| formula | space group | theory | density of states within about 0.4 eV of the Fermi level [states/eV per atom] | energy of mixing from BaRhCoSn2 and SrRhCoSn2 in the P4/nmm structure [meV/atom] |
|---|---|---|---|---|
| Sn₄Co₂Rh₂SrBa | Imma | HSE06 | 0.523 | 2.842 |